## amorphous oxide of In and Ga in the atomic ratio 1:5, O atom (bonded to 1 In and 2 Ga at 1.82 to 2.14 Å) (the lower in coupling of 2 such), sample 6, generated by quenching, no defect introduced
DFT (r2SCAN) results
remark: such values missed their lab check; a learned potential made the glass
¹⁷O quadrupolar coupling constant C_Q: 5.26 MHz
quadrupolar asymmetry parameter η_Q: 0.25

## amorphous oxide of In and Ga in the atomic ratio 2:1, O atom (bonded to 1 In and 2 Ga; 3.01 Å from the defect) at interstitial H (charge -1; as a hydroxyl; nearest metals Ga at 2.4 Å, In at 2.7 Å, In at 2.8 Å, Ga at 2.8 Å and In at 3.0 Å)
DFT (r2SCAN) results
remark: such values missed their lab check; a learned potential made the glass; it may ionize in a larger cell; metals trap two of the electrons, and in HSE06 such forms are almost never as stable as charge +1
¹⁷O quadrupolar coupling constant C_Q: 5.13 MHz
quadrupolar asymmetry parameter η_Q: 0.48

## amorphous In-Zn oxide (In:Zn = 5:1), O atom (bonded to 3 In and 1 Zn; 2.86 Å from the defect) at interstitial H (charge -1; as H on metal; nearest metals Zn at 1.7 Å, In at 1.9 Å, In at 2.3 Å, In at 3.1 Å and In at 3.4 Å)
LAK on r²SCAN geometries results
remark: such values missed their lab check; a learned potential made the glass; usually not the lowest form at this charge
¹⁷O quadrupolar coupling constant C_Q: 1.30 MHz

## amorphous oxide of Ga and Zn in the atomic ratio 1:5, O atom (bonded to 2 Ga and 2 Zn; 2.97 Å from the defect) at an O vacancy (charge 0; the missing O was bonded to 2 Ga and 1 Zn; nearest metals Ga at 1.5 Å, Ga at 1.5 Å, Zn at 2.1 Å, Zn at 3.0 Å and Zn at 3.4 Å)
HSE06 on r²SCAN geometries results
remark: such values missed their lab check; a learned potential made the glass; the sign means little, as η is near 1
¹⁷O quadrupolar coupling constant C_Q: 2.94 MHz

## amorphous phase of In-Ga-Zn-O with 1:4:1 cation stoichiometry, O atom (bonded to 3 Ga at 1.88 to 2.00 Å), sample 3, generated by quenching, no defect introduced
DFT (r2SCAN) results
remark: such values missed their lab check; a learned potential made the glass
¹⁷O quadrupolar coupling constant C_Q: 4.34 MHz
quadrupolar asymmetry parameter η_Q: 0.65

## amorphous phase of In-Ga-Zn-O with 3:2:1 cation stoichiometry, O atom (bonded to 2 In and 1 Ga at 1.83 to 2.18 Å), sample 3, generated by quenching, no defect introduced
DFT (r2SCAN) results
remark: such values missed their lab check; a learned potential made the glass
¹⁷O quadrupolar coupling constant C_Q: 4.44 MHz
quadrupolar asymmetry parameter η_Q: 0.86

## amorphous phase of In-Ga-Zn-O with 2:3:1 cation stoichiometry, O atom (bonded to 2 Ga and 1 Zn; 3.28 Å from the defect) at an O vacancy (charge 0; the missing O was bonded to 2 In and 1 Ga; nearest metals Ga at 1.5 Å, In at 1.7 Å, In at 2.5 Å, Ga at 2.8 Å and Zn at 3.1 Å)
HSE06 on r²SCAN geometries results
remark: such values missed their lab check; a learned potential made the glass
¹⁷O quadrupolar coupling constant C_Q: 5.86 MHz

## amorphous oxide of Ga and Zn in the atomic ratio 2:1, O atom (bonded to 2 Ga and 2 Zn at 1.88 to 2.26 Å), sample 6, generated by quenching, no defect introduced
DFT (r2SCAN) results
remark: such values missed their lab check; a learned potential made the glass
¹⁷O quadrupolar coupling constant C_Q: 2.45 MHz
quadrupolar asymmetry parameter η_Q: 0.20

## amorphous oxide of In and Ga in the atomic ratio 1:2, O atom (bonded to 2 In and 1 Ga; 3.76 Å from the defect) at interstitial H (charge +1; as a hydroxyl; nearest metals Ga at 2.4 Å, In at 2.6 Å, Ga at 3.1 Å, Ga at 3.2 Å and In at 3.2 Å)
LAK on r²SCAN geometries results
remark: such values missed their lab check; a learned potential made the glass; includes a lasting rearrangement of the glass
¹⁷O quadrupolar coupling constant C_Q: 5.72 MHz

## amorphous oxide of Ga and Zn in the atomic ratio 5:1, O atom (bonded to 3 Ga; 3.93 Å from the defect) at an O vacancy (charge 0; the missing O was bonded to 3 Ga; nearest metals Ga at 1.5 Å, Ga at 1.6 Å, Ga at 2.1 Å, Ga at 3.6 Å and Ga at 3.7 Å)
LAK on r²SCAN geometries results
remark: such values missed their lab check; a learned potential made the glass; the sign means little, as η is near 1
¹⁷O quadrupolar coupling constant C_Q: -4.14 MHz

## amorphous oxide of In and Ga in the atomic ratio 3:1, O atom (bonded to 4 In; to 2 In and 1 Ga without the defect; 2.61 Å from the defect) at interstitial H (charge -1; as H on metal; nearest metals Ga at 1.6 Å, In at 2.4 Å, In at 3.1 Å, In at 3.3 Å and Ga at 3.6 Å)
DFT (r2SCAN) results
remark: such values missed their lab check; a learned potential made the glass; usually not the lowest form at this charge; includes a lasting rearrangement of the glass
¹⁷O quadrupolar coupling constant C_Q: 2.30 MHz
quadrupolar asymmetry parameter η_Q: 0.62

## amorphous phase of In-Ga-Zn-O with 1:3:6 cation stoichiometry, O atom (bonded to 1 Ga and 3 Zn; 3.58 Å from the defect) at interstitial H (charge +1; as a hydroxyl; nearest metals Zn at 2.5 Å, Ga at 2.7 Å, In at 2.8 Å, Zn at 3.0 Å and Zn at 3.1 Å)
LAK on r²SCAN geometries results
remark: such values missed their lab check; a learned potential made the glass; the sign means little, as η is near 1
¹⁷O quadrupolar coupling constant C_Q: 2.64 MHz

## amorphous InGaZnO4 cooled from the melt at 3 K/ps, O atom (bonded to 2 Ga and 1 Zn; 2.46 Å from the defect) at interstitial H (charge -1; as H on metal; nearest metals Zn at 1.6 Å, Ga at 1.7 Å, Zn at 3.0 Å, Ga at 3.2 Å and In at 3.3 Å)
DFT (r2SCAN) results
remark: such values missed their lab check; a learned potential made the glass; usually not the lowest form at this charge
¹⁷O quadrupolar coupling constant C_Q: -4.36 MHz
quadrupolar asymmetry parameter η_Q: 0.47

## amorphous In-Zn oxide (In:Zn = 2:1), O atom (bonded to 3 In; 2.78 Å from the defect) at an O vacancy holding one H (charge -1; as H on metal; the missing O was bonded to 2 In and 1 Zn; nearest metals In at 1.4 Å, In at 2.0 Å, Zn at 3.1 Å, Zn at 3.2 Å and In at 3.7 Å)
DFT (r2SCAN) results
remark: such values missed their lab check; a learned potential made the glass; metals trap two of the electrons, and in HSE06 such forms are almost never as stable as charge +1; includes a lasting rearrangement of the glass
¹⁷O quadrupolar coupling constant C_Q: 5.44 MHz
quadrupolar asymmetry parameter η_Q: 0.36

## amorphous oxide of In and Zn in the atomic ratio 1:2, O atom (bonded to 4 Zn; 3.14 Å from the defect) at an O vacancy with one H 3.9 Å away (charge -1; as H on metal; the missing O was bonded to 1 In and 3 Zn; the metals nearest to the vacant site are In at 1.7 Å, Zn at 1.8 Å, In at 2.4 Å, In at 2.5 Å and Zn at 3.2 Å)
DFT (r2SCAN) results
remark: such values missed their lab check; a learned potential made the glass; it may ionize in a larger cell; metals trap two of the electrons, and in HSE06 such forms are almost never as stable as charge +1; includes a lasting rearrangement of the glass
¹⁷O quadrupolar coupling constant C_Q: -1.55 MHz
quadrupolar asymmetry parameter η_Q: 0.03

## amorphous In-Ga oxide (In:Ga = 1:1), O atom (bonded to 2 In and 1 Ga; 2.96 Å from the defect) (the higher in coupling of 2 such) at interstitial H (charge -1; as H on metal; nearest metals In at 1.8 Å, In at 2.0 Å, Ga at 3.1 Å, Ga at 3.5 Å and Ga at 3.7 Å)
LAK on r²SCAN geometries results
remark: such values missed their lab check; a learned potential made the glass; usually not the lowest form at this charge
¹⁷O quadrupolar coupling constant C_Q: 4.36 MHz